Calculated properties

1. elementary step CH₃NCO* + * → CH₃N* + CO* on Ru(10-11): harmonic transition-state theory on r2SCAN+rVV10//rev-vdW-DF2 (remark: the same calculation in rev-vdW-DF2 missed its lab check on barriers) log10 kf(200 °C) in s⁻¹ 9.1, log10 kf(300 °C) in s⁻¹ 9.9, log10 kf(400 °C) in s⁻¹ 10.4, log10 of the reverse reaction rate per site in s⁻¹ at unit coverages and 300 °C -2.3, log10 of the reactive uptake coefficient per gas-surface collision at T = 300 °C 0.0
2. monoclinic zirconia (#14), Hg atom occupying a Zr lattice site (Hg_{Zr}), total magnetic moment 0 μB for q = 0 and 1 μB for q = -1, metastable configuration at q = 0: DFT (r2SCAN) (remark: a lower electronic state was found; one charge is never the lowest (negative U); such values missed their lab check) PL FWHM (0 K, electron capture, initial charge 0) 0.50 eV
3. Gd-substituted Al₀.₆₇Sc₀.₃₃N in the rocksalt structure (Gd cation-site fraction 4.17%), σ = 0, single SQS configuration, Al₃₀Sc₁₆Gd₂N₄₈: DFT (LDA) (remark: the same calculation in r2SCAN+rVV10 missed its lab check) total energy difference with respect to the wurtzite phase 57.7 meV per formula unit
4. wurtzite Al₀.₇₅Sc₀.₂₅N in which Mg replaces 12.5% of the cations and 4.17% of the N sites are left vacant for charge compensation, σ = 0, single SQS configuration, Al₃₀Sc₁₂Mg₆N₄₆: DFT (LDA) (remark: the same calculation in r2SCAN+rVV10 missed its lab check) ε∞,⊥ 5.35, high-frequency dielectric constant parallel to the c axis 5.72
5. c-silicon, substitutional Ga impurity next to a substitutional Ga impurity (Ga_{Si}–Ga_{Si}), charge -1, spin 1/2, about D3d symmetry, nucleus: Ga with 3 Si at 2.38 Å and 1 Ga at 2.59 Å, part of the defect and with the most spin, mean of 2 alike: PBEsol on HSE06 geometries atomic spin population (Voronoi partitioning) 0.197 electrons
6. reaction 3 Rh(acac)3(g) + 2 Si2H6(g) → Rh3Si4(s) + 9 CH3CCH(g) + 9 CH2CO(g) + 3/2 H2(g) + 9 H2O(g), acac: acetylacetonate: rev-vdW-DF2 (remark: this method missed its lab check, putting depositions too far uphill) E_elec(products) − E_elec(reactants) 22.25 eV, reaction Gibbs energy at 200 °C with all gaseous species at partial pressures of 1 bar 2.00 eV, reaction Gibbs energy at 300 °C with all gaseous species at partial pressures of 1 bar -1.87 eV, reaction Gibbs energy at 400 °C with all gaseous species at partial pressures of 1 bar -5.70 eV
7. aqueous conversion of [Ta(C4H4O6)(OH)3(H2O)] (distorted octahedral, singlet, ligand bound by 1 alcohol O and 1 carboxyl O, protonated at alcohol O and carboxyl O) to [Ta(C4H3O6)(OH)2(H2O)] (octahedral, singlet, ligand bound by 1 alcohol O and 2 carboxyl O, protonated at alcohol O), balanced by liquid water; ligand, in any protonation state: L-tartrate: ωB97M-V/SMD//B3LYP-D4 with no outer waters (remark: not checked against measurements) standard-state Gibbs free energy change (25 °C) 34.5 kJ mol⁻¹
8. single In adatom on uncoated InAs(110): DFT-PBEsol (remark: the same calculation in r2SCAN+rVV10 missed its lab check on metal adatoms) adsorption energy relative to the free atom (negative = bound) -2.116 eV